DFT results

When the first intermediate in the aqueous cleavage of the Sn-O bond of Sn(CH3)2(OH)-OSn(OH)2CH3 (a cluster model of a tin-oxo resist) by HF (3 further explicit waters, etchant at 1 mol/L, a path on which the metal first binds the new group; at this point: with the bond whole and a new group other than water on the metal) is calculated with ωB97M-V/SMD//B3LYP-D4, the WBI of the Sn–O bond to the leaving group is 0.63, the intrinsic atomic orbital (IAO) charge on the Sn center is 1.75 e, the IAO-derived partial atomic charge on the O being displaced is -1.00 e and the Wiberg bond order of the new Sn–F bond is 0.38.
When the second transition state in the aqueous cleavage of the Sn-O bond of Sn(OH)3-OSn(OH)2CH3 (a cluster model of a tin-oxo resist) by HF2⁻ (3 further explicit waters, etchant at 1 mol/L, a path on which the metal first binds the new group; at this point: Sn-F forms) is calculated with ωB97M-V/SMD//B3LYP-D4, the WBI of the Sn–O bond to the leaving group is 0.42, the intrinsic atomic orbital (IAO) charge on the Sn center is 1.98 e, the IAO-derived partial atomic charge on the O being displaced is -0.87 e and the WBI of the forming Sn–F bond is 0.07.